{"compound": "N on O's site near the interface of amorphous Al2O3 on amorphous InGaZn4O7", "system": "2.3 Å into the amorphous Al2O3 from interface 1, at a site bonded to 4 Al", "method": "HSE06 hybrid DFT", "remark": "one site in one model; this method missed its lab check; includes rebonding", "mass-weighted displacement ΔQ between the charge states (0/-1) [amu^½ Å]": 14.6}
{"compound": "diamond cubic Si", "space_group": "Fd-3m", "system": "interstitial Si, net spin 0 μB at charge 0 and 1 μB at charge -1", "method": "DD-r2SCAN", "mass-weighted displacement ΔQ between the charge states (0/-1) [amu^½ Å]": 1.09, "largest displacement of an atom between the charge states (0/-1) [Å]": 0.08}
{"compound": "InGaZnO4", "space_group": "P2/m", "system": "Li on Zn's site next to Li on Zn's site, with its cations ordered, net spin 1 μB at charge +1 and 0 μB at charge 0", "method": "HISS", "mass-weighted displacement ΔQ between the charge states (+1/0) [amu^½ Å]": 4.38, "largest displacement of an atom between the charge states (+1/0) [Å]": 0.31}
{"compound": "low quartz (SiO₂)", "system": "C_Si-V_O pair, total magnetic moment 1 μB for q = -1 and 0 μB for q = -2", "method": "DD-r2SCAN", "remark": "it has rearranged away from the named sites", "mass-weighted displacement ΔQ between the charge states (-1/-2) [amu^½ Å]": 3.42, "largest displacement of an atom between the charge states (-1/-2) [Å]": 0.28}
{"compound": "sapphire (Al₂O₃)", "system": "V_O-V_O pair, total magnetic moment 1 μB for q = +1 and 0 μB for q = 0", "method": "DD-r2SCAN", "mass-weighted displacement ΔQ between the charge states (+1/0) [amu^½ Å]": 1.56, "largest displacement of an atom between the charge states (+1/0) [Å]": 0.14}
{"compound": "rutile (TiO₂)", "system": "V_Ti defect, net magnetization 0 μB (q = -2), 1 μB (q = -3), metastable geometry for q = -3", "method": "HSE06 hybrid DFT", "remark": "one charge is never the lowest (negative U); an unsure charge correction; depends on the cell's size", "mass-weighted displacement ΔQ between the charge states (-2/-3) [amu^½ Å]": 1.47, "largest displacement of an atom between the charge states (-2/-3) [Å]": 0.11}
{"compound": "GaN", "system": "P_N-V_Ga pair, total magnetic moment 0 μB for q = -1 and 1 μB for q = -2", "method": "r2SCAN meta-GGA", "remark": "the same atoms are lower as another defect", "mass-weighted displacement ΔQ between the charge states (-1/-2) [amu^½ Å]": 3.60, "largest displacement of an atom between the charge states (-1/-2) [Å]": 0.45}
{"compound": "AlN", "system": "K_Al defect, total magnetic moment 0 μB for q = 0 and 1 μB for q = -1", "method": "DD-r2SCAN", "remark": "the spin is unsure; may be a broken-symmetry spin state", "mass-weighted displacement ΔQ between the charge states (0/-1) [amu^½ Å]": 1.88, "largest displacement of an atom between the charge states (0/-1) [Å]": 0.20}
{"compound": "HfO2", "space_group": "Pca21", "system": "N on O's site, on the O site with 3 Hf neighbours at a mean 2.10 Å, net spin 0 μB at charge +3 and 1 μB at charge +2", "method": "DD-r2SCAN", "remark": "it has rearranged away from the named sites", "mass-weighted displacement ΔQ between the charge states (+3/+2) [amu^½ Å]": 5.33, "largest displacement of an atom between the charge states (+3/+2) [Å]": 0.64}
{"compound": "interstitial O near the interface of HfO2 on Si(001)", "system": "6.5 Å into the amorphous HfO2 from interface 1, the upper (001) face of Si against HfO2, bonded to 3 Hf + 1 O at charge 0, bonded to 3 Hf at charge -2", "method": "HSE06 hybrid DFT", "remark": "one site in one model; one charge is only metastable; includes a wider rearrangement of the stack; its depth differs with its charge; this method missed its lab check; includes rebonding", "mass-weighted displacement ΔQ between the charge states (0/-2) [amu^½ Å]": 35.2}
{"compound": "diamond (C)", "system": "S_C-V_C pair, total magnetic moment 0 μB for q = 0 and 1 μB for q = -1", "method": "r2SCAN meta-GGA", "mass-weighted displacement ΔQ between the charge states (0/-1) [amu^½ Å]": 0.45, "largest displacement of an atom between the charge states (0/-1) [Å]": 0.04}
{"compound": "4H-SiC", "system": "Al_C defect, quasi-cubic C site, spin moment 0 μB in charge state +5 and 1 μB in charge state +4", "method": "DD-r2SCAN", "remark": "it has rearranged away from the named sites; an unsure charge correction", "mass-weighted displacement ΔQ between the charge states (+5/+4) [amu^½ Å]": 1.07, "largest displacement of an atom between the charge states (+5/+4) [Å]": 0.11}
{"compound": "HfZrO4", "space_group": "Pc", "system": "Sc on Hf's site next to a vacancy of O, on the O site with 2 Hf + 1 Zr neighbours at a mean 2.11 Å, net spin 1 μB at charge +2 and 0 μB at charge +1", "method": "HSE06 hybrid DFT", "mass-weighted displacement ΔQ between the charge states (+2/+1) [amu^½ Å]": 2.76, "largest displacement of an atom between the charge states (+2/+1) [Å]": 0.18}
{"compound": "Si2N2O", "space_group": "Cmc21", "system": "Cu on Si's site, net spin 3 μB at charge 0 and 2 μB at charge -1", "method": "HSE06 hybrid DFT", "mass-weighted displacement ΔQ between the charge states (0/-1) [amu^½ Å]": 1.27, "largest displacement of an atom between the charge states (0/-1) [Å]": 0.13}
{"compound": "bixbyite In₂O₃", "space_group": "Ia-3, No. 206", "system": "Hᵢ-Oᵢ pair, net magnetization 0 μB (q = +1), 1 μB (q = 0), metastable geometry for q = +1", "method": "HISS", "remark": "one charge is never the lowest (negative U)", "mass-weighted displacement ΔQ between the charge states (+1/0) [amu^½ Å]": 7.02, "largest displacement of an atom between the charge states (+1/0) [Å]": 1.23}
{"compound": "MgO", "system": "C_O defect, net magnetization 1 μB (q = +3), 2 μB (q = +2), metastable geometry for q = +3", "method": "HISS", "remark": "it has rearranged away from the named sites; one charge is never the lowest (negative U)", "mass-weighted displacement ΔQ between the charge states (+3/+2) [amu^½ Å]": 5.71, "largest displacement of an atom between the charge states (+3/+2) [Å]": 1.07}